Formula	Space group	Functional	Energy relative to the composition-weighted average of Ag2HgSnS2Se2 and Ag2HgSnS2Te2 in their C2 forms [meV atom⁻¹]
Ag2HgSnS2TeSe	P1, triclinic	rev-vdW-DF2	1.781